Simulation summary

Compound & Space group & System & Method & Remark & Result \\
\hline
InGaZnO$_4$ in a low-density amorphous state at 5.53 g/cm³ & - & Zn atom (bonded to 5 O; 2.91 Å from the defect) at interstitial H (charge -1; as a hydroxyl; nearest metals Zn at 2.3 Å, In at 2.6 Å, Zn at 2.9 Å, In at 2.9 Å and Ga at 2.9 Å) & r2SCAN meta-GGA & not checked against measurements; a learned potential made the glass; metals trap two of the electrons, and in HSE06 such forms are almost never as stable as charge +1; without the cell's charged background, about 0.2 eV higher per unit of positive charge; with the core hole its sign may differ & initial-state Zn 1s binding-energy shift (relative to its element's mean in the defect-free film) -0.13 eV; initial-state Zn 1s binding-energy shift (relative to the same atom without the defect) 0.03 eV \\
bare W(110) slab & - & reaction HfCl4 → HfCl3* + Cl* at a full inhibitor layer of isopropanol (bound by iPrOH → C3H7O* + ½ H2; 4.0 per nm²), cell footprint 1.48 nm² & r2SCAN+rVV10 & not checked against measurements; the inhibitors move aside, over an unknown barrier & reaction energy (from the separated reactants to the adsorbed products) -1.20 eV \\
Mo(110) (clean surface) & - & Mo atom (bonded to 5 Cl, and to 2 Mo of the surface) of intact adsorbed MoCl5, areal coverage of 0.89 per square nanometer & RPBE ΔSCF on r2SCAN+rVV10 geometries & not checked against measurements; may be in another magnetic state; at best metastable, as a reacted form is lower; less sure for a transition metal in a compound & core-level Mo 3d5/2 binding-energy shift (relative to Mo bonded to 6 C in gaseous hexacarbonylmolybdenum, after adding the adsorbate-free surface's work function) -2.28 eV \\
ferroelectric LiNbO3 & R3c & interstitial Mg & r2SCAN meta-GGA & - & distance from the Mg atom to its nearest neighbour, O (charge +1) 2.01 Å \\
AlMe3 adsorbed on fluorinated β-Ga2O3(010), with 2.9 terminal F and 8.7 bridging F per nm² & - & coverage 0.73 × 10¹⁴ cm⁻², molecular state & HSE06-D3//r2SCAN+rVV10 & not checked against measurements; partly dissociated, with a bond stretched by over 18%; counts from the monomer, though the vapour can be largely dimers; the surface is metastable, as it has a lower form; at best metastable, as a reacted form is lower in r2SCAN+rVV10 & adsorption energy (negative if bound) -2.04 eV \\
amorphous Al2O3 with 7.2 OH per nm² & - & reaction C3H9OSi* + H* → C3H10OSi at a full inhibitor layer of (dimethylamino)trimethylsilane (bound by SiMe3(NMe2) + H* → SiC3H9* + C2H7N; 2.7 per nm²), 1.11 nm² cell & transition-state theory on HSE06-D3(BJ)//r2SCAN+rVV10 & r2SCAN+rVV10 missed its lab check on layers' densities and losses; one patch of a glass that a learned potential made; the slab has a lower form & Arrhenius activation energy of the forward reaction (250 °C) 0.53 eV; log10 of the rate constant of the forward reaction in s⁻¹ (250 °C) 7.8; log10 of the reverse rate constant in s⁻¹ (250 °C) 12.5; Arrhenius activation energy of desorption of the gaseous product (250 °C) 1.09 eV; log10 of the rate constant of desorption of the gaseous product in s⁻¹ (250 °C) 8.6 \\
gas-phase RhHF$_2$ fragmenting into RhF$_2$ and atomic hydrogen & - & - & CCSD(T)//ωB97X-D3(BJ) & not checked against measurements & bond dissociation energy at 0 K 2.11 eV \\
the gas-phase dissociative ionization e⁻ + MoBr4 → MoBr3 + Br⁺ + 2 e⁻ & - & - & r2SCAN-D4//ωB97X-D3(BJ) & not checked against measurements & thermochemical threshold energy at 0 K 14.94 eV \\
Ru(dmbd)(CO)3 adsorbed on Ru(10-11) & - & dmbd: 2,3-dimethylbutadiene & detailed balance with unit sticking on rev-vdW-DF2 & this method missed its lab check on binding energies; some starts fell apart, so it may be short-lived & log10 of the desorption rate constant in s⁻¹ (200 °C) -27.5; log10 of the desorption rate constant in s⁻¹ (300 °C) -19.1; log10 of the desorption rate constant in s⁻¹ (400 °C) -13.3 \\
neutral C atom interacting with a neutral P atom in vacuum & - & lowest potential curve found, separated-atom asymptote set to zero & scalar-relativistic LDA & not checked against measurements & interaction energy (1.3 Å apart) -4.067 eV; interaction energy (1.4 Å apart) -5.958 eV \\
gas-phase reaction ZrCp(NMe2)3 + HF → ZrCpF(NMe2)2 + HNMe2 & - & - & CCSD(T)//PBE0-D3(BJ) & not checked against measurements; the reactants first form a complex; the barrier from the reactants' complex may be much higher & activation enthalpy at 298 K (one step, from separated reactants) -50.5 kJ/mol \\
amorphous multicomponent oxide with In, Ga and Zn cations in a mole ratio of 1:3:2 & - & O atom (neighbours Ga at 1.84 Å (which has 4 O), In at 2.10 Å (5 O), Zn at 2.13 Å (4 O); 2.56 Å from the defect) at interstitial H (charge 0; as H on metal; nearest metals Zn at 1.9 Å, Zn at 2.5 Å, Ga at 2.5 Å, Zn at 2.7 Å and Ga at 3.0 Å) & HSE06 on r2SCAN geometries & a learned potential made the glass; the structure isn't a minimum in HSE06; this form is never the stable one in HSE06 & net s spin on the atom (in its PAW sphere) 0.004 electrons; net p spin on the atom (in its PAW sphere) 0.058 electrons \\
gaseous Co(SiCl3)(CO) & - & name: carbonyl(trichlorosilyl)cobalt & ωB97M-V without VV10//ωB97X-D3(BJ) & not checked against measurements & mean static electronic polarizability 16.8 Å³ \\
wet-etch step in which HF and H$_3$O⁺ in water jointly break the Ti-O bond of the TiO$_2$ cluster model Ti(OH)$_3$-OTi(OH)$_3$ & - & 3 more waters included explicitly, 1 mol dm⁻³ etchant with its components already associated, metal first takes up the new ligand & ωB97M-V/C-PCM//B3LYP-D4 & this method missed its lab check; includes the metal's uptake of water; the metal may hold too few waters; forms with a further bridge, which can be much lower, were left out & Gibbs energy of the reactant complex relative to the separated reactants (25 °C) -24.7 kJ/mol; Gibbs energy of the first transition state relative to the separated reactants (Ti-F forms and H transfer, 25 °C) -34.6 kJ/mol; Gibbs energy of the first intermediate relative to the separated reactants (with the bond whole and a new group other than water on the metal, 25 °C) -77.5 kJ/mol; Gibbs energy of the second transition state relative to the separated reactants (H transfer, 25 °C) -30.4 kJ/mol; Gibbs energy of the second intermediate relative to the separated reactants (with the bond whole and a new group other than water on the metal, 25 °C) -41.2 kJ/mol; Gibbs energy of the third transition state relative to the separated reactants (Ti-O breaks, 25 °C) -20.6 kJ/mol \\
gaseous In(SiCl2F)F2 & - & - & ωB97X-D3(BJ) & - & dipole moment 3.25 D \\
a-In-Ga-O (cation ratio In:Ga = 3:1) & - & In atom (bonded to 6 O at 2.07 to 2.39 Å), defect-free quenched configuration #1 & LAK on r2SCAN geometries & such values missed their lab check, which had only other elements; a learned potential made the glass & quadrupole coupling C_Q of ¹¹⁵In -254 MHz \\
amorphous In-Zn oxide (In:Zn = 1:1) & - & O atom (bonded to 1 In and 3 Zn; 3.35 Å from the defect) at interstitial H (charge +1; as a hydroxyl; nearest metals Zn at 2.3 Å, Zn at 2.5 Å, In at 2.7 Å, Zn at 2.7 Å and In at 2.9 Å) & HSE06 on r2SCAN geometries & such values missed their lab check; a learned potential made the glass; includes a lasting rearrangement of the glass & quadrupole coupling C_Q of ¹⁷O -1.78 MHz \\
β-Si3N4(0001) with 6.0 NH2 and 6.0 NH per nm² & - & etch step (*N)2SiF2 + H2O(g) → (*N)SiF2(OH) + *NH (H2O breaking the Si-N back bond; once the site has reacted with 1 HF; the site also has a dative bond to *NH2), 1.50 nm² cell & rev-vdW-DF2//r2SCAN+rVV10 & not checked against measurements & adsorption energy before reaction (negative if bound) -0.54 eV; reaction energy (from the separated reactants to the product) -0.58 eV \\
amorphous SiO$_2$ film surface with an areal OH density of 4.1/nm² & - & reaction O-H* + Ru(EtCp)(dmpd) → O-Ru(EtCp)* + Hdmpd (Ru(EtCp)(dmpd) = (2,4-dimethylpentadienyl)(ethylcyclopentadienyl)ruthenium) at a full inhibitor layer of butylphosphonic acid (bound by BuPO3H2 + OH* → PC4H10O3* + H2O; 3.4 per nm²), 10 Pa gas pressure, 1.45 nm² cell & transition-state theory on ωB97M-V//r2SCAN+rVV10 & not checked against measurements; from a constrained structure, not a true saddle; one patch of a glass that a learned potential made; the final products' energy is unknown; the slab has a lower form; with estimated vibrations & log10 of the net rate per site in s⁻¹, ignoring competing reactions (150 °C) -32.3; log10 of the net rate per site in s⁻¹, ignoring competing reactions (250 °C) -26.4; log10 of the net rate per site in s⁻¹, ignoring competing reactions (350 °C) -22.4 \\
sinoite (disilicon dinitride oxide) & - & (F$_{O}$ + Vac$_{O}$) complex, charge state -1 & r2SCAN meta-GGA & such values missed their lab check & initial-state N 1s binding-energy shift from the perfect crystal (one atom 2.2 Å from the defect's centre) -0.99 eV; initial-state N 1s binding-energy shift from the perfect crystal (one atom 2.5 Å from the defect's centre) -0.69 eV; initial-state N 1s binding-energy shift from the perfect crystal (one atom 2.6 Å from the defect's centre) -0.96 eV; initial-state N 1s binding-energy shift from the perfect crystal (one atom 2.7 Å from the defect's centre) -0.57 eV; initial-state N 1s binding-energy shift from the perfect crystal (one atom 3.0 Å from the defect's centre, the lower in value of 2 sorts there) -0.89 eV; initial-state N 1s binding-energy shift from the perfect crystal (one atom 3.0 Å from the defect's centre, the higher in value of 2 sorts there) -0.55 eV \\
gas-phase reaction W(OEt)6 → WH(OEt)5 + MeCHO & - & - & PBE0-D3(BJ) & - & magnitude of the transition state's imaginary frequency 226 cm-1; C-H distance in the transition state (breaking bond) 1.595 Å; W-O distance in the transition state (breaking bond) 2.785 Å; W-H distance in the transition state (forming bond) 1.771 Å \\
gaseous ReMe4 & - & name: tetramethylrhenium & ωB97X-D3(BJ) & - & Re-C distance (center to ligand) 2.051 Å; smallest C-Re-C angle 108 degrees; largest C-Re-C angle 110 degrees \\
Al(CH$_3$CH(CH$_2$)CH$_3$)3(ad) + NiCl$_2$(ad) → Al(CH$_3$CH(CH$_2$)CH$_3$)3Cl(ad) + NiCl(ad) on NiAl(110) (Al/Ni-terminated) & - & - & harmonic transition-state theory on rev-vdW-DF2 & this method missed its lab check on barriers; DFT didn't follow the whole path & log10 of the forward rate constant in s⁻¹ (200 °C, per site at unit coverages) 4.8; log10 of the forward rate constant in s⁻¹ (300 °C, per site at unit coverages) 6.2; log10 of the forward rate constant in s⁻¹ (400 °C, per site at unit coverages) 7.2; log10 of the backward rate constant in s⁻¹ (300 °C, per site at unit coverages) 8.7 \\
B31 nickel monosilicide & - & Ru$_{Ni}$ defect & DFT (PBEsol) & not checked against measurements & relaxation volume 5.4 Å³; slope of the formation energy with tensile biaxial strain in the (001) plane -4 meV/%; slope of the formation energy with tensile strain under uniaxial stress along [100] -33 meV/% \\
gas-phase reaction Al(CH3)ClI → AlI + CH3Cl & - & - & r2SCAN-D4//PBE0-D3(BJ) & not checked against measurements & reaction enthalpy at 298 K 312.0 kJ/mol \\
tetragonal (P42/nmc) Hf0.5Zr0.5O2 with Yb on 12.5% of the cation sites and compensating vacancies on 3.12% of the O sites & - & stress-free, one quasi-random Hf14Zr14Yb4O62 cell & r2SCAN+rVV10 & the tetragonal cell is distorted, and is tetragonal only on average & mean Born effective charge of Yb 3.94 e; mean Born effective charge of Hf 5.26 e; mean Born effective charge of Zr 5.34 e; mean Born effective charge of O -2.65 e \\
gas-phase dissociation SnMeBr3⁻ → SnBr3 + CH3⁻ & - & - & ωB97M-V//ωB97X-D3(BJ) & not checked against measurements & dissociation energy at 0 K 4.68 eV \\
Be-doped polar orthorhombic Hf$_{0.5}$Zr$_{0.5}$O$_2$ (Pca2₁) with Be on 3.12% of cation sites and charge-compensating vacancies on 1.56% of O sites & - & zero stress, one Zr$_{16}$Hf$_{15}$BeO$_{63}$ SQS supercell, coherent switching, oxygen moving across the cation planes, Pbcm pathway & DFT-LDA & not checked against measurements & switching barrier 141.6 meV per formula unit; energy of the reversed state relative to the start, with the dopants left in place 0.7 meV per formula unit; spontaneous polarization (half the charge switched along c) 70.9 μC/cm² \\
Ni monomer on the bare TiN(111) surface with Ti termination & - & - & transition-state theory on RPBE with rev-vdW-DF2's prefactor & the same calculation in r2SCAN+rVV10 missed its lab check on barriers; the program warned about an electronic state; the slab's magnetism may be an artefact; only a scale, as the barrier is under 3 kT & rate per path of hopping in the easiest direction (250 °C) 1e+11 s⁻¹; rate per path of hopping in the easiest direction (400 °C) 2e+11 s⁻¹ \\
r-TiO$_2$ (rutile phase) & - & (110) film at +3% biaxial strain, space group Ima2, the ideal rutile cell's axes a ≤ b & r2SCAN+rVV10 & not checked against measurements; the cell is polar, so this may be a frozen ferroelectric's response; undoped rutile TiO2 comes out much too soft & ionic polarization from formal charges 8.9 μC/cm² \\
Si(100)-(2×1)-H phase with all dimers doubly occupied as H–Si–Si–H & - & band of the bend of SiH bonded to three Si (4 modes per cell) at the reacting site after the step Si-H* + Si(nPr)Cl3 → Si-Si(nPr)Cl2* + HCl, cell covering 1.2 square nanometres & rev-vdW-DF2 & the product may have lower forms & harmonic wavenumber (intensity-weighted mean) 599 cm-1 \\
h-BN-like AlN with 25% Gd substitution on the cation sublattice, layers constrained to be planar & - & fully relaxed Al$_{36}$Gd$_{12}$N$_{48}$ supercell, one special quasi-random structure & r2SCAN+rVV10 & not checked against measurements & lattice constant a 3.460 Å; lattice constant c 4.544 Å \\